First-principles data

- HfNi2Si2 [I4/mmm], Mo_Ni, 1 in 10: EV93 density of electronic states g(E) within roughly 0.4 eV on either side of the Fermi level 0.549 states/eV per atom